First-principles data

We ran r2SCAN ΔSCF on r2SCAN+rVV10 geometries on a C atom (in C7H9MgO3; bonded to 2 H and 2 C) of the adsorbed product of the step O-Mg(EtCp)* + O3 → O-Mg(EtCpO3)* (earlier: Mg(EtCp)2 binds at O-H and loses EtCp as EtCpH) on α-cristobalite SiO2(101) surface with 4.9 single silanol groups per nm² (surface coverage 0.61 nm⁻²) (remark: its lab check passed, but had no case like this; the product may have lower forms) and found that its core-level C 1s binding energy (from the vacuum level of the adsorbate-free surface, calibrated to one measured line) is 289.75 eV.
When a C atom (in a molecule with no bond to the surface; bonded to 2 H and 2 C; one of 2 alike) of intact adsorbed (benzene)(1,3-cyclohexadiene)ruthenium on amorphous Al2O3 with 7.2 OH groups/nm² (surface coverage 0.90 nm⁻²) is calculated with PBEsol ΔSCF on r2SCAN+rVV10 geometries (remark: its lab check passed, but had no case like this; one small patch, and a learned potential made the glass; the surface is metastable, as it has a lower form), the core-level C 1s binding energy (from the vacuum level of the adsorbate-free surface, calibrated to one measured line) is 289.33 eV.
When a C atom (in C2H5; bonded to 2 H and C, and to Zr of the surface; C-C 1.52 Å, C-surface Zr 2.27 Å) of the adsorbed product of the step ZnEt* → Zn* + Et* (earlier: ZnEt2 dissociates at its bond to Et) on clean monoclinic ZrO2(-111) surface (surface coverage 0.75 nm⁻²) is calculated with r2SCAN ΔSCF on r2SCAN+rVV10 geometries (remark: its lab check passed, but had no case like this; the product may have lower forms), the core-level C 1s binding energy (from the vacuum level of the adsorbate-free surface, calibrated to one measured line) is 287.59 eV.
When a C atom (bonded to 2 H and C, and to Si of the surface) of intact adsorbed C2H4 on bare Si0.5Ge0.5(100), with buckled dimers (p(2×2)) (coverage 0.82 per nm²) is calculated with r2SCAN ΔSCF on r2SCAN+rVV10 geometries (remark: one random arrangement of the alloy), the core-level C 1s binding energy (from the vacuum level of the adsorbate-free surface, calibrated to one measured line) is 288.74 eV.